First-principles data

compound & symmetry & case & method & remark & work function [eV] \\
\hline
(110)-oriented Ta$_{3}$Nb$_{2}$W$_{5}$ surface & P2/m & 7.1 Å film & HSE & - & 3.98 \\
(100)-oriented BaRh$_{2}$GaAs surface & I4mm & 8.4 Å film & MVS & - & 3.77 \\
(111)-oriented EuPd$_{3}$ surface & Pm$\bar{3}$m & 4.7 Å film & GGA-PBEsol & - & 3.71 \\
(11$\bar{2}$0)-oriented VTa$_{2}$NbC$_{4}$ surface & R$\bar{3}$m & 6.2 Å film & GGA-PBEsol & - & 4.25 \\
(010)-oriented CuP$_{4}$ surface & P2$_{1}$/c & 4.8 Å film & r²SCAN & - & 5.01 \\
(001)-oriented ScPdSi surface & Pnma & 14.9 Å film & r²SCAN & - & 3.34 \\
RuIn3 & P42/mnm & (100) surface, 14.0 Å film & vdW-DF3-opt2 & - & 4.25 \\
(100)-oriented CoPtNi$_{2}$ surface & I4/mmm & 5.4 Å film & HSE & - & 4.33 \\
(100)-oriented Pu$_{2}$Pd$_{2}$In surface & P4/mbm & 3.7 Å film & r²SCAN & not the ground state & 2.90 \\
(110)-oriented PdAgZn$_{2}$ surface & P4/mmm & 4.0 Å film & vdW-DF2 & - & 4.35 \\
(11$\bar{2}$0)-oriented Zr$_{2}$Ni$_{3}$Sn$_{2}$ surface & R3m & 4.3 Å film & GGA-PBEsol & - & 4.12 \\
TiCo & Pnma & (010) surface, 12.2 Å film & SOGGA & - & 4.40 \\